Calculated properties

1. clean Mo(110) vs. a-Si3N4, σ(NH2) = 4.3 nm⁻², σ(NH) = 4.3 nm⁻², initial uptake of tricarbonyl(cycloheptatriene)molybdenum after the inhibitor (dimethylamino)trimethylsilane (100 Pa; a layer with a one-molecule gap in each cell wherever it stays), precursor supplied at 10 Pa: transition-state theory on optB88-vdW//r²SCAN+rVV10 (no better than guessing on published processes) (remark: r2SCAN+rVV10 missed its lab check on sticking probabilities; first steps on ideal surfaces, not a film's selectivity; one patch of a glass that a learned potential made; the slab has a lower form; this approach missed its lab check on selectivity; uptake on Mo(110) may be too high) orders of magnitude by which uptake on Mo(110) is faster than on Si3N4 at 150 °C 12.3, orders of magnitude by which uptake on Mo(110) is faster than on Si3N4 at 250 °C 11.0, orders of magnitude by which uptake on Mo(110) is faster than on Si3N4 at 350 °C 10.1